Computed values

| Compound | Case | Method | Remark | Mean length of the stretching bonds [Å] |
|---|---|---|---|---|
| (101) surface of α-cristobalite SiO₂ with 4.9 Q³ silanols/nm² | band of the O-H stretch of OH bonded to Si (one mode per cell) at the reacting site after the step O-H* + MoOCl4 → O-MoOCl3* + HCl, in-plane cell area of 1.6 nm² | rev-vdW-DF2 | the product may have lower forms | 0.973 |
| Si(100)-(2×1), with one NH2 and one H on each dimer, and every NH2 on the same side of the row | band of the symmetric N-H stretch of NH2 bonded to Si (2 modes per cell) at the reacting site after the step N-H* + HfCl4 → N-HfCl3* + HCl, 1.2 nm² cell | GGA-PBEsol | the product may have lower forms | 1.022 |